Calculated properties

Compound; Space group; Functional; Calculated least direct gap [eV]
Ca2SnGeN4; I-4; GGA-PBEsol; 1.88